Computed values

* La2AuP2O (C2/m), (110) slab, slab thickness = 11.9 Å: HSEsol+SOC theoretical min. direct gap 0.863 eV
* InBiS2 (C2/m), (010) slab, slab thickness = 9.3 Å: HISS theoretical min. direct gap 0.455 eV